Simulation summary

orthorhombic Mg2InC in Cmmm by r2SCAN -> ρ 4.01 g/cm^3, ΔE vs. competing phases 221 meV/atom, atomization energy per atom 3.24 eV per atom, DOS at the Fermi level 0.21 per eV per atom
monoclinic MgBeB4C4 in Cm, (401) facet by r2SCAN (remark: may be polar) -> specific surface energy 2.00 J/m^2
trigonal LiMnOF in P3m1 by r2SCAN+U -> mean atomic volume 12.2 Å³/atom
cubic Ti3Mn3N in Fd-3m by PBEsol -> ΔH_f -0.76 eV per atom
monoclinic Al8Cr3O15 in P2/m by r2SCAN+U -> ρ 3.96 g/cm^3, ΔE vs. competing phases 57 meV/atom
orthorhombic La2HfO5 in Pnma, (101) facet by r2SCAN -> specific surface energy 0.99 J/m^2
trigonal Mo3PN4 in P3m1 by r2SCAN+rVV10 -> ΔH_f -0.60 eV per atom
LiFeO2 in Fdd2 by HSE06 -> net magnetic moment μ 0.00 μ_B/atom
ZnFeAuSe3 in P21212 by r2SCAN+rVV10 -> ρ 6.76 g/cm^3, ΔE vs. competing phases 50 meV/atom, atomization energy per atom 3.48 eV per atom, DOS at the Fermi level 0.03 per eV per atom
orthorhombic Ba2La2NiAs4 in Ibam by r2SCAN -> net magnetic moment μ 0.00 μ_B/atom
hexagonal Fe2Pd3Ge3 in P63/mcm by r2SCAN -> ΔH_f -0.27 eV per atom
FeSe2 in P-3m1 by r2SCAN+rVV10 -> ρ 6.08 g/cm^3, ΔE vs. competing phases 90 meV/atom, atomization energy per atom 3.69 eV per atom, DOS at the Fermi level 0.62 per eV per atom [experiment: FeSe2 (ferroselite, Pnnm): density 7.134 g/cm³ (298 K, X-ray cell volume)]
orthorhombic Mn5Ni5Ga2 in Amm2 by r2SCAN -> compression modulus 134 GPa
quaternary Heusler TaFeCoAl by r2SCAN -> mean atomic volume 13.0 Å³/atom
hexagonal Zr2Nb5WFe11 in P-6m2, (10-10) facet by r2SCAN -> specific surface energy 2.56 J/m^2
tetragonal MnCo2As in I-4m2, (103) facet by r2SCAN -> specific surface energy 1.03 J/m^2
tetragonal BaY2Mg2C3 in I4/mmm by r2SCAN -> net magnetic moment μ 0.00 μ_B/atom
hexagonal ThFe2 in P63/mmc by r2SCAN -> self-consistent anisotropy field B_a at the r2SCAN level 27.9 T, self-consistent r2SCAN magnetic hardness parameter 3.82, self-consistent r2SCAN energy-product limit 182 kJ/m³, μ_0M (r2SCAN) 0.96 T
cubic TiMnOsAl in F-43m, (110) facet by r2SCAN+rVV10 -> electron work function 4.62 eV
Zr3CO4 in P-3m1 by r2SCAN+rVV10 -> ρ 6.30 g/cm^3, ΔE vs. competing phases 78 meV/atom, atomization energy per atom 7.66 eV per atom, DOS at the Fermi level 0.03 per eV per atom
cubic LiIn4GeBi3 in P-43m, (100) facet by r2SCAN+rVV10 -> specific surface energy 0.65 J/m^2
orthorhombic Ti3W4B8 in Imm2 by r2SCAN -> shear modulus of elasticity 236 GPa, modulus of elasticity in tension 564 GPa
orthorhombic CaAuGaO4 in Pna21 by r2SCAN -> mean atomic volume 12.7 Å³/atom
monoclinic Cu5O7 in C2/c by r2SCAN (remark: the magnetic order is undecided) -> net magnetic moment μ 0.06 μ_B/atom